- Mg$_4$ZnCd$_3$S$_8$ [P1, no. 1]: vdW-DF-C09 theoretical band gap 2.22 eV
- HfTi2Cr2N5 [R3m]: DFT-r2SCAN density of states within about 0.4 eV of the Fermi level 0.260 states/eV per atom, spin polarisation near the Fermi level -13.28 %, largest spin moment on one atom 2.654 μB
- TiMoCoAl [F$\bar{4}$3m, no. 216], $\mathrm{Nb_{Ti}}$ defect, with 25% niobium: DFT (LDA) density of states within about 0.4 eV of the Fermi level 1.460 states/eV per atom, spin polarisation near the Fermi level -0.15 %, net spin moment of the cell 4.126 μB, largest spin moment on one atom 0.648 μB
- LiCdBO3 [P-1], (001) surface, 16.5 Å film: DFT-PBEsol ionization energy 6.04 eV